Calculated properties

Task: estimate the HSE06 on r2SCAN geometries result for an O atom (neighbours Ga at 1.83 Å (which has 4 O), Zn at 2.07 Å (4 O), In at 2.18 Å (5 O); H at 2.06 Å; 2.06 Å from the defect) at interstitial H (charge 0; as H on metal; nearest metals Zn at 2.0 Å, Ga at 2.5 Å, Zn at 2.6 Å, Ga at 2.8 Å and Ga at 3.2 Å) in a-InGaZnO₄ (remark: a learned potential made the glass; the structure isn't a minimum in HSE06; this form is never the stable one in HSE06).
Answer: isotropic ¹⁷O hyperfine coupling -91.0 MHz, principal ¹⁷O hyperfine value (smallest in size) -67.0 MHz, principal ¹⁷O hyperfine value (middle in size) -68.0 MHz and principal ¹⁷O hyperfine value (largest in size) -137 MHz